Calculated properties

Crystal, Case, Method, Remark, "Electron affinity E_vac − EC (bulk EC, avg. of both faces) [eV]"
a free-standing (001) film of 6 cation layers cut from tetragonal (P42/nmc) HfO2, "indexed on a 3.6 × 3.6 × 5.2 Å cell, bare", r²SCAN+rVV10, not checked against measurements; the k-mesh can miss a band edge, 3.14